Formula  Symmetry  Case  Theory  Remark  Result
the reaction Mo(PhEt)* → Mo* + PhEt* on Mo(110) precovered with 8.0 O per nm²  -  1.12 nm² cell, PhEt: ethylbenzene  harmonic transition-state theory on RPBE//rev-vdW-DF2  only an estimate, as no saddle converged  log10 k_f(200 °C) in s⁻¹ -2.1; log10 k_f(300 °C) in s⁻¹ 0.7; log10 k_f(400 °C) in s⁻¹ 2.7
monoclinic Sc₃OsC₄  C2/m  r2SCAN structure, axes b < c < a  PBEsol + Boltzmann transport with a constant mean free path  the same calculation in r2SCAN missed its lab check; may not be converged; so anisotropic that a polycrystal's value can lie far from the mean  orientation-averaged normal Hall coefficient at 295 K (low field, negative for n-type conduction) -1.28 ×10⁻¹⁰ m³/C
dissociative electron ionisation of an isolated IrH(CO)₄ molecule into IrH(CO)₃⁺, neutral CO and 2 outgoing electrons  -  -  r2SCAN-D4//ωB97X-D3(BJ)  not checked against measurements  thermochemical reaction threshold ΔE(0 K) 10.19 eV
gaseous Rh(MeCp)(C4H6)  -  name: (butadiene)(methylcyclopentadienyl)rhodium  ωB97X-D3(BJ)  -  Hirshfeld charge on Rh 0.34 e; methylcyclopentadienyl ligand charge (Hirshfeld) -0.12 e; Hirshfeld charge on the butadiene ligand -0.21 e
CH₃ overlayer on Al₃Sc(111) with both Al and Sc exposed  -  1.16 nm² cell  RPBE//rev-vdW-DF2  not checked against measurements; at best metastable in rev-vdW-DF2; a forced packing, past saturation  average E_ads at 11.2 adsorbates/nm², negative for exothermic adsorption -0.90 eV
gaseous TaHF⁻  -  triplet, anion of: fluorohydridotantalum  ωB97X-D3(BJ)  -  vibrational zero-point energy 0.143 eV
threefold-coordinated Al with a dangling bond (bonded to three N) near Si₃N₄/Al₀.₂₅Ga₀.₇₅N interfaces on polar Al₀.₂₅Ga₀.₇₅N faces  -  0.7 Å into the Al0.25Ga0.75N from interface 1, the metal face, (0001), of Al0.25Ga0.75N against Si3N4  HISS  one site in one model; shallow levels aren't counted  stable defect charge at E_F − E_V = 0, with E_V that of Al₀.₂₅Ga₀.₇₅N 1 e; most stable defect charge when the Fermi energy is at the bottom of the Al₀.₂₅Ga₀.₇₅N conduction band 0.00 e
gas-phase silylation reaction BBr₃ + Si₂H₆ → BBr₂SiH₃ + SiH₃Br  -  -  ωB97X-D3(BJ)  -  d(B-Br) for the reacting bond of reactant 1 1.89 Å; Mayer bond index for the B-Br bond that reacts in the first reactant 1.38; B partial charge in the first reactant (Hirshfeld scheme) 0.09 e; length of the reacting Si–Si bond in the second reactant 2.33 Å; Mayer bond order (MBO) of the second reactant's reacting Si–Si bond 0.95; q_Hirshfeld(Si) at the reaction site in reactant 2 0.2 e
Cu at the Σ13 (31-40) symmetric tilt grain boundary about [0001] in hcp Ru  -  one solute atom per 0.83 nm²  PBEsol  only its sign in r2SCAN was checked against measurements  free-surface minus interface segregation energy per solute atom (Rice-Wang, negative = embrittling), with the solute at its as-cleaved surface site -0.62 eV
Si-Si bond scission by HF(aq) in SiH₂(OH)-Si(GeH₃)₃ (a molecular model of SiGe)  -  3 further explicit waters, etchant at 1 mol/L, an alternative to the lowest path found, associative path  LC-ωPBE-D3(BJ)/SMD//B3LYP-D4  this method missed its lab check  activation free energy at 25 °C (largest rise from the reactants or any earlier minimum) 94.5 kJ/mol
amorphous Si3N4 with 4.3 NH2 and 4.3 NH per nm²  -  reaction C2F3O2* + H2O → CF3COOH + OH* at a full inhibitor layer of CF3COOH (bound by CF3COOH + NH2* → C2O2F3* + NH3; 3.4 per nm²), 1.16 nm² cell  ωB97M-V//r2SCAN+rVV10  r2SCAN+rVV10 missed its lab check on layers' densities and losses; a higher saddle may lie on the way; its edge-sharing tetrahedra may be unusually reactive; one patch of a glass that a learned potential made; the slab has a lower form  activation energy E_a referenced to the adsorbed state 0.84 eV; saddle-point energy relative to the isolated reactants 0.25 eV
gaseous BH(OMe)  -  name: hydrido(methoxo)boron  ωB97X-D3(BJ)  -  Hirshfeld charge on B 0.10 e; Hirshfeld net atomic charge of the lone H substituent at the central B -0.05 e; net Hirshfeld charge on the methoxide ligand -0.05 e; spin population (Hirshfeld) of the boron atom 0.77; Hirshfeld spin population ρ_spin of the single-atom H substituent on the central B 0.09; Hirshfeld spin pop. on OMe 0.14
O vacancy in amorphous In–Ga–O with a cation ratio In:Ga of 2:1  -  180-atom sample no. 2, Fermi level at the conduction band minimum, against ½O2  HSE06 (relaxed in HSE06)  a learned potential made the glass; not checked against measurements  min. E_f over sites (charge state +2) 1.70 eV; min. E_f over sites (charge state 0) 2.67 eV
solid Ir(C7H9O2)3 (C7H9O2 has SMILES CC(=O)C1=C([O-])CCC1)  -  molecular crystal, space group P21/c, 4 formula units per primitive cell, hypothetical packing copied from the Al analogue  PBE0-D4//rev-vdW-DF2  the same calculation in rev-vdW-DF2 missed its lab check on differences between like compounds  static sublimation energy without vibrational contributions 167.4 kJ/mol; approximate solid-to-gas enthalpy change at 298 K (static energy change − 2RT) 162.5 kJ/mol; static sublimation energy (D4 dispersion term only) 180.4 kJ/mol
GaMe3 adsorbed on fluorinated monoclinic ZrO2(-111), with 18.0 F per nm²  -  coverage 0.75 per nm², intact  r2SCAN+rVV10  the surface is metastable, as it has a lower form; a bond of the surface opens  shortest C-Zr bond length between adsorbate and surface 2.63 Å; shortest H-Zr bond length between adsorbate and surface 2.26 Å; largest Ga-C bond length change upon adsorption 0.113 Å
Si at the Σ7 (321)[-111] symmetric tilt grain boundary in fcc Rh  -  substituting on the most open Rh site, one solute atom per 0.81 nm²  r2SCAN  this method missed its lab check  segregation energy relative to a substitutional site in bulk Rh (negative = favorable segregation) -0.35 eV